DFT results

CuNi, film with its surfaces parallel to the (001) planes, about 12 Å thick, with Mn for the outermost Cu by r2SCAN meta-GGA => calculated band gap Eg 0.00 eV
tetragonal Ce₂Ge₂In [No. 127] by rMS-RPBEl => D(E) averaged from about 0.4 eV below to about 0.4 eV above EF 2.167 states/eV per atom, spin polarization around the Fermi energy 66.63 %, largest local magnetic moment (spin contribution) 0.707 Bohr magnetons
Ca2CdAsBi [Cmc21], (010) surface, 8.1 Å film by N12 => electron affinity χ 2.03 eV
(010) monoclinic GeO₄Zr surface [No. 14], 4.7 Å film by r2SCAN meta-GGA => E_surf 1.18 J/m²
(100) tetragonal AgAuCaPd surface [No. 119], 4.2 Å film by PET-OMat-S (machine-learned potential) => E_surf 0.75 J/m²
perovskite MnO₃Ti by PBEsol+DMFT (remark: not the ground state) => maximum long-time d-shell magnetic moment in the paramagnetic phase 4.833 Bohr magnetons, largest instantaneous d-shell moment m_inst 4.850 Bohr magnetons
(11-20) trigonal Mo₂N₄TiV surface [No. 156], 5.6 Å film by EV93 => D(E) averaged from about 0.2 eV below to about 0.2 eV above EF 0.668 states/eV per atom
tetragonal CuFe₂Hf₃ [No. 123] by r2SCAN meta-GGA => length of lattice vector a 3.115 Å, c lattice constant 9.720 Å
Nb2Mo3N5 [P-6m2], S substituting for N (site 3 of 3), 1 in 20 by r2SCAN+SOC (remark: doubtful: it includes the strain energy of another functional's geometry) => ΔE_sub 1.22 eV
(110) cubic MnRuSnTi surface [No. 216], 8.7 Å film by DFT (PBEsol) => E_surf 1.85 J/m²
orthorhombic Hf₃InN [No. 63], point defect Si_In, 1 in 6 by HSE12s => D(E) averaged from about 0.4 eV below to about 0.4 eV above EF 0.389 states/eV per atom
SrHfV2O8 [P-1], neutral O vacancy (site 2 of 3), 36-atom cell, from the pure elements by HSE06 hybrid DFT => formation energy E_f 4.10 eV